Calculated properties

compound  system  functional  remark  residual outward E_trans of escaped HfF5 (est., E_recoil = 15.9 eV) [eV]
rearranged form of amorphous HfO2 with F, then modified (O replaced by 2 F: 3.3 per nm²)  recoil ejection of HfF from the surface, center-of-mass impulse on HfF along the outward normal, with its Hf atom 1.82 Å below the highest atom and 6 Hf-F bonds to the substrate, cell area 1.19 nm², T = 0 K  r2SCAN molecular dynamics  not checked against measurements; it probably comes clear as an ion, and the cost of making it neutral is counted; may be off, as the trajectory didn't conserve energy well; a learned potential made the glass  0.06